Computed values

Formula  Space group  Case  Functional  Result
SrPbTe2  P4/mmm  -  B3PW91  atomic volume 36.4 Å³/atom
TaNbW2Co8  P3m1  -3% uniaxial strain along [1-100]  WC  electronic DOS in a window of about ±0.4 eV centered on the Fermi energy 1.469 states/eV per atom
Mn2FeIr2CoGa2  P-4m2  -  MACE-MPA-0 (machine-learned potential)  minimum optical phonon frequency ω_min at the Γ point (imaginary modes negative) 68.68 cm-1
zinc-blende SiSn  -  -0.75% biaxial strain in the (111) plane  GFN1-xTB (tight binding)  elastic strain energy 1.026 meV/atom; half-trace of the in-plane stress tensor (compression negative) -0.791 GPa